Task: estimate the transition-state theory on rev-vdW-DF2//r²SCAN+rVV10 result for the reaction O-H* + Ru(chd)(CO)3 → O-Ru(CO)3(chd·H)* (Ru(chd)(CO)3 = tricarbonyl(1,3-cyclohexadiene)ruthenium) at a full inhibitor layer of trimethoxy(propyl)silane (bound by Si(nPr)(OMe)3 + H* → SiC5H13O2* + CH4O; 2.8 per nm²), less one molecule per cell, on amorphous SiO₂ with 4.1 OH/nm² (in-plane cell area 1.45 nm², pressure of the gas 10 Pa) (remark: not checked against measurements; one patch of a glass that a learned potential made; the product can fall back, so it assumes a further step that takes 1 s; the slab has a lower form; with estimated vibrations).
Answer: log10 of the net rate per site in s⁻¹ at 150 °C, ignoring competing reactions -27.1, log10 of the net rate per site in s⁻¹ at 250 °C, ignoring competing reactions -24.8 and log10 of the net rate per site in s⁻¹ at 350 °C, ignoring competing reactions -23.3